Calculated properties

Compound, Symmetry, Functional, Calculated band gap E_g [eV]
BSb, F-43m, GW (G0W0 from r²SCAN), 1.3
Hg3SiS2F6, P-3m1, HSE06, 4.5